MACE-MPA-0 (machine-learned potential) predicts that Ni2Ru3 in No. 166 has a K0 of 248 GPa.
HSE12s predicts that Cd2SiGePSbAs2 in P1 (remark: doubtful: it includes the strain energy of another functional's geometry) has a ΔE_mix vs. C2 Cd2Si2PSbAs2 and C2 Cd2Ge2PSbAs2 of -0.443 meV per atom.
PBEsol gives Pb2CdS2Se in No. 164 (remark: doubtful) a one-third of the trace of the high-frequency dielectric tensor of 15.71 and an isotropically averaged refractive index n(λ → ∞) of 3.964.
SOGGA11-X gives SrGeNb2O8 in No. 12 a computed VBM–CBM gap of 7.79 eV.
HSE06 gives Cd3MgS4 in Amm2 a computed VBM–CBM gap of 2.58 eV.
r2SCAN predicts that In2Ga2AlAs5 in No. 44 has a density ρ of 5.136 g/cm^3, an average nearest-neighbor distance of 2.491 angstrom, a unit-cell edge length a of 4.127 angstrom, a unit-cell parameter b of 20.64 angstrom, a length of lattice vector c of 5.849 angstrom and an average nearest-neighbor distance around As (CN = 4) of 2.532 angstrom.
r2SCAN predicts that HgCd4Se2Te3 in No. 160 (remark: without LO-TO splitting) has a highest phonon wavenumber at q = 0 (without LO–TO splitting) of 181 cm^-1.
WC gives TiRuNiAl in No. 216 a mean density of states in a window of roughly ±0.2 eV centred on EF of 0.734 states/eV per atom and a mean Fermi velocity ⟨vF⟩ of 3.286 10⁵ m/s.
PBEsol predicts that BeCdSe2 in Cm (at 1.5 GPa) has a softest optical mode frequency at q = 0 (negative if unstable) of 35.79 cm^-1, a one-third of the trace of the high-frequency dielectric tensor of 7.028 and an isotropically averaged refractive index n(λ → ∞) of 2.651.
HSE06 predicts that Ba2GaTaO6 in No. 225 has a softest optical mode frequency at q = 0 (negative if unstable) of 128.8 cm^-1.
PBEsol gives MgHgZn2Te4 in No. 156 a me* of 0.06 mₑ.
HSE06 gives ZrRh2Pd in No. 123 a softest optical mode frequency at q = 0 (negative if unstable) of 149.7 cm^-1.
PBEsol predicts that CdIn2GeSbAs3 in No. 8 (+1.5% uniaxial strain along [010]) has an energy relative to the unstrained structure of 1.275 meV per atom and a σ_uniaxial (tensile > 0) of 0.964 GPa.
LDA gives Al4NSb3 in No. 121 an average volume per atom of 22.1 A^3/atom.
r2SCAN predicts that K4Pb2S2TeSe in No. 6 has an E_form of -1.04 eV per atom.
PBEsol gives HfTiB4 in No. 191 (1 + 1 superlattice) (remark: doubtful: the average over energy may be far from the value at the Fermi level itself, and can even change the other way) a mean density of states in a window of roughly ±0.4 eV centred on EF of 0.124 states/eV per atom.